hydroxylated hexagonal La₂O₃(0001) surface with 10.0 OH/nm², reaction O-H* + InMe3 → O-InMe2* + CH4 (first ligand exchange), cell cross-section 1.20 nm² parallel to the surface
functional: HSE06-D3(BJ)//r2SCAN+rVV10
remark: not checked against measurements; other bonds change too
reaction energy (from the separated reactants to the separated products): -1.97 eV
reaction energy (from the separated reactants to the adsorbed products, before desorption): -2.22 eV
desorption energy of the gaseous product: 0.25 eV

cuprite Cu₂O, Zn_Cu-Na_Cu associate, lowest formation energy configuration for each q
functional: HSEsol
remark: not checked against measurements
relaxation volume (charge -1, Fermi level at the valence band top): 5.4 Å³
relaxation volume (charge -1, Fermi level at the conduction band bottom): 1.8 Å³
slope of the formation energy with tensile biaxial strain in the (001) plane (charge -1, Fermi level at the valence band top, minimum over orientations): -19 meV/%
slope of the formation energy with tensile biaxial strain in the (001) plane (charge -1, Fermi level at the valence band top, maximum over orientations): -7 meV/%
slope of the formation energy with tensile strain under uniaxial stress along [110] (charge -1, Fermi level at the valence band top, minimum over orientations): -17 meV/%
slope of the formation energy with tensile strain under uniaxial stress along [110] (charge -1, Fermi level at the valence band top, maximum over orientations): 5 meV/%

Rh interstitial in a-ZrSiO₄, mean of per-cell minimum-energy sites
functional: r2SCAN meta-GGA
remark: not checked against measurements; a learned potential made the glass
transition level above valence band (+3/+2): 1.16 eV
transition level above valence band (+2/+1): 1.69 eV
transition level above valence band (+1/0): 2.86 eV
transition level above valence band (0/-1): 3.21 eV

reaction Me-amd* → CH3NC(CH3)NCH2* + H* on Ru(10-15) precovered with 17.7 Si per nm², 1.35 nm² cell, Me-amd: N,N'-dimethylacetamidinate
functional: rev-vdW-DF2
remark: this method missed its lab check on clean surfaces' barriers; the surface itself rearranges; the layer is metastable; a lower path, on which other bonds change too, may exist
energy of the transition state less that on the clean surface, both relative to the gas: 1.36 eV

amorphous indium gallium zinc oxide with an atomic ratio of In:Ga:Zn = 10:1:1, O atom (bonded to 2 In and 1 Zn; 2.89 Å from the defect) at an O vacancy with one H 2.6 Å away (charge -1; as H on metal; the missing O was bonded to 3 In; the metals nearest to the vacant site are In at 1.9 Å, In at 2.2 Å, In at 2.3 Å, In at 2.9 Å and Zn at 3.2 Å)
functional: r2SCAN meta-GGA
remark: not checked against measurements; a learned potential made the glass; it may ionize in a larger cell; metals trap two of the electrons, and in HSE06 such forms are almost never as stable as charge +1; without the cell's charged background, about 0.2 eV higher per unit of positive charge; with the core hole its sign may differ
initial-state O 1s binding-energy shift (relative to its element's mean in the defect-free film): -0.24 eV
initial-state O 1s binding-energy shift (relative to the same atom without the defect): 0.08 eV

Nb₂N (P3̄1m), K_Nb defect
functional: PBEsol on r2SCAN geometries
remark: not checked against measurements
solution energy (against bulk K and bulk Nb): 5.34 eV

Ir(111) (clean), band of the symmetric Mo-O stretch of O bonded to Ir and Mo (one mode per cell) at the reacting site after the step MoO2Cl2 → MoO2Cl* + Cl*, cell covering 1.0 square nanometres
functional: DFT (PBEsol)
remark: such values missed their lab check in r2SCAN+rVV10; the product may have lower forms
harmonic wavenumber: 797 cm-1

cubic CdTe, Re_Cd defect, net magnetization 4 μB (q = +1), 5 μB (q = 0), metastable geometry for q = +1
functional: DD-r2SCAN
remark: from an extrapolated curve; such barriers missed their lab check, and real ones can be far lower
classical capture barrier from the configuration-coordinate curves (hole capture at charge 0): 0.23 eV

activated complex in the gas-phase protolytic reaction between ReF₆ and HCOOH that yields Re(HCOO)F₅ and HF, on the doublet surface
functional: ωB97X-D3(BJ)
magnitude of the imaginary frequency: 127 cm-1
total Hirshfeld charge on the first reactant's atoms: -0.06 e
net spin population on the first reactant's atoms: 0.94

3C-SiC (F-43m), interstitial C, net spin 1 μB at charge +1 and 2 μB at charge 0
functional: HISS
remark: the spin is unsure
mass-weighted displacement ΔQ between the charge states (+1/0): 1.00 amu^½ Å
largest displacement of an atom between the charge states (+1/0): 0.07 Å

adsorbate-free β-Si₃N₄(0001), Si atom (in H2ISi; bonded to 2 H and I, and to N of the surface) of reacted SiH2I2 (split into H2ISi (on N and Si) and I (on Si)), adsorption density 0.67 nm⁻²
functional: HSE06 ΔSCF on r2SCAN+rVV10 geometries
remark: its lab check passed, but had no case like this; the surface is metastable, as it has a lower form; other products may be lower
core-level Si 2p3/2 binding energy (from the vacuum level of the adsorbate-free surface, calibrated to one measured line): 107.35 eV
core-level Si 2p3/2 binding-energy shift (relative to the substrate's own line): 0.54 eV

ZB GaAs, Liᵢ-Zn_Ga associate, charge state 0, C_2v symmetry
functional: HSE06 at r2SCAN's lattice
mean distance from Li to 4 As neighbours (for the defect's Li, 64-site cell, one k-point): 2.494 Å

interstitial H near the interface of SiO2 on 4H-SiC(1-100), 1.8 Å into the amorphous SiO2 from interface 2, bonded to 1 O at charge +1, bonded to 1 C at charge -1
functional: r2SCAN meta-GGA
remark: one site in one model; shallow levels aren't counted; the H stays a proton, with its electrons on the stack's own atoms; its depth differs with its charge
stable charge with the Fermi level at the VBM of 4H-SiC: 1 e
stable charge with the Fermi level at the CBM of 4H-SiC: -1 e

Ta₂N (P3̄1m), Bᵢ defect, most stable site, B replaces N and kicks it off its lattice site, B bonded to 6 Ta, displaced N off-lattice
functional: r2SCAN meta-GGA
remark: rough, from a coarse k-mesh
relaxation volume: 6.2 Å³

monoclinic ZrO₂ (P2₁/c), N_O-La_Zr associate, charge +3, spin 1/2, on the O site with 3 Zr at a mean 2.09 Å, about C1 symmetry, nucleus: Zr with 7 O at 2.04 to 2.44 Å, 3.41 Å from the atom with the most spin
functional: DD-PBE0 on HSE06 geometries
quadrupole coupling eQVzz/h of ⁹¹Zr: -42.9 MHz
net spin on the atom (in its Voronoi cell): 0.008 electrons

Bi_5/CH₃–Si(111) (one CH₃ on each top-layer Si atom), lowest in energy among the heaped or upright isomers
functional: r2SCAN+rVV10
shortest Bi-Bi distance within the cluster: 2.96 Å
shortest distance to a surface H atom: 3.26 Å
net Bader charge on the cluster: 0.07 e
net Hirshfeld spin moment on the cluster: 0.9 μB
adhesion energy against the free cluster frozen in this shape (positive if bound): 0.56 eV

cyclic fragment cyclo[CH(SiCl₃)CHCHCHCH] adsorbed at the Si/Ti-terminated (131) facet of C54-TiSi₂, with a < b < c
functional: optB88-vdW//rev-vdW-DF2
remark: the same calculation in rev-vdW-DF2 missed its lab check on binding energies; some starts fell apart, so it may be short-lived
harmonic free energy of adsorption at 10 Pa (200 °C): -0.46 eV
harmonic free energy of adsorption at 10 Pa (300 °C): -0.16 eV
harmonic free energy of adsorption at 10 Pa (400 °C): 0.14 eV

interstitial O near the interface of amorphous Al2O3 on amorphous SiO2, 5.5 Å into the amorphous Al2O3 from interface 2, bonded to 1 O at charge +2, bonded to 2 Al at charge -2
functional: HSE06 hybrid DFT
remark: one site in one model; the glass itself may hold the carrier; includes a wider rearrangement of the stack; not converged with the cell's size; an unsure charge correction; this method missed its lab check; includes rebonding
vertical level above valence band of amorphous Al2O3 (charge +2 to +1): 2.31 eV
relaxation energy after the vertical transition (charge +2 to +1): 2.01 eV
mass-weighted displacement ΔQ between the charge states (+2/+1): 3.4 amu^½ Å

HfN (Fm3̄m), V_Hf–Ar complex, Ar coordinated by 6 N and 12 Hf
functional: PBEsol on rescaled r2SCAN geometries
remark: not checked against measurements; the small cell strains the interstitial, raising its energy
binding energy of interstitial Ar to the vacancy (positive if they attract, without zero-point energy): 8.06 eV
binding energy of interstitial Ar to the vacancy (positive if they attract, with zero-point energy from r2SCAN): 8.07 eV

freestanding (010)-oriented Hf₀.₅Zr₀.₅O₂ thin film 6 cation layers thick, cut from the ferroelectric orthorhombic Pca2_1 phase, (1×2) surface cell, no adsorbates, polar axis along [001], Hf and Zr on alternating planes
functional: r2SCAN+rVV10
remark: not checked against measurements; it may have no barrier to the lower form; only metastable
polar displacement in the film's middle as a share of the bulk's (along the bulk's direction): 51 %
polar displacement of the cations relative to the anions in the film's middle (in-plane magnitude): 0.148 Å
polar displacement of the cations relative to the anions in the film's middle (out-of-plane magnitude): 0.003 Å

wurtzite AlN with Sr on 4.17% of the cation sites and Ge on 4.17% of the cation sites, stress-free, one quasi-random Al44Sr2Ge2N48 cell, uniform polarization reversal through the layered hexagonal structure
functional: DFT (PBEsol)
remark: the same calculation in r2SCAN+rVV10 missed its lab check; real films switch at far lower fields
intrinsic coercive field from the path's steepest slope (forward): 30.3 MV/cm
intrinsic coercive field from the path's steepest slope (backward): 30.9 MV/cm

the reaction MoO2(acac)2* → MoO(acac)2* + O* on Mo(321) precovered with 1.2 acac per nm², 1.67 nm² cell, acac: acetylacetonate
functional: rev-vdW-DF2
remark: this method missed its lab check on clean surfaces' barriers; the saddle has no imaginary mode on a rigid slab
activation barrier from the adsorbed reactant: 0.64 eV
energy of the transition state relative to the gas-phase reactant: -5.54 eV

monoclinic (P21/c) ZrO2 with La on 3.12% of the cation sites, Sc on 3.12% of the cation sites and compensating vacancies on 1.56% of the O sites, stress-free, one quasi-random Zr30LaScO63 cell
functional: HSE06 hybrid DFT
remark: not checked against measurements
mean optical permittivity: 4.47

gaseous ZrCl3(NiPr2), name: trichloro(diisopropylamido)zirconium
functional: G0W0@ωB97X-D3(BJ)//ωB97X-D3(BJ)
remark: not checked against measurements
binding energy of occupied level 1 (counted from the highest, with levels of like energy grouped): 9.2 eV
binding energy of occupied level 2 (counted from the highest, with levels of like energy grouped): 11.2 eV
binding energy of occupied level 3 (counted from the highest, with levels of like energy grouped): 11.4 eV
binding energy of occupied level 4 (counted from the highest, with levels of like energy grouped): 11.6 eV
binding energy of occupied level 5 (counted from the highest, with levels of like energy grouped): 11.8 eV
binding energy of occupied level 6 (counted from the highest, with levels of like energy grouped): 12.2 eV